DFT results

nitrided SiO2 on Si(001), model's 79 O atoms bonded to two Si in the amorphous SiO2 in a stack by PBEsol on HSE06 geometries (remark: atoms' shifts narrowly missed their lab check; one small model of the interface) → avg. initial-state O 1s CLS vs. mean BE in the a-SiO2 interior 0.02 eV, min. initial-state O 1s CLS (vs. a-SiO2 interior average) -0.31 eV, maximum initial-state O 1s binding energy minus the corresponding average inside the amorphous SiO2 0.34 eV
InGaZnO4 (amorphous, low density, 5.24 g/cm³), 10 non-hydroxyl O atoms (those within 4 Å of the defect) at interstitial H (charge -1; as a hydroxyl; nearest metals Zn at 2.5 Å, In at 2.7 Å, Zn at 2.7 Å, Ga at 3.0 Å and Zn at 3.2 Å) by r2SCAN (remark: not checked against measurements; a learned potential made the glass; metals trap two of the electrons, and in HSE06 such forms are almost never as stable as charge +1; includes a lasting rearrangement of the glass; without the cell's charged background, about 0.2 eV higher per unit of positive charge) → average defect-induced change in the initial-state O 1s binding energy of the same atoms -0.14 eV
a-InZnO (In:Zn = 1:3), 13 O atoms (those within 4 Å of the defect) at an O vacancy (charge 0; the missing O was bonded to 1 In and 3 Zn; nearest metals In at 1.7 Å, Zn at 1.8 Å, Zn at 1.9 Å, Zn at 2.3 Å and Zn at 3.4 Å) by r2SCAN (remark: not checked against measurements; a learned potential made the glass) → average defect-induced change in the initial-state O 1s binding energy of the same atoms 0.01 eV
amorphous In-Ga-Zn-O (In:Ga:Zn = 2:1:2), 12 non-hydroxyl O atoms (those within 4 Å of the defect) at interstitial H (charge +1; as a hydroxyl; nearest metals Zn at 2.5 Å, Zn at 2.6 Å, In at 2.8 Å, Zn at 2.9 Å and Zn at 3.0 Å) by r2SCAN (remark: not checked against measurements; a learned potential made the glass; without the cell's charged background, about 0.2 eV higher per unit of positive charge) → average defect-induced change in the initial-state O 1s binding energy of the same atoms 0.10 eV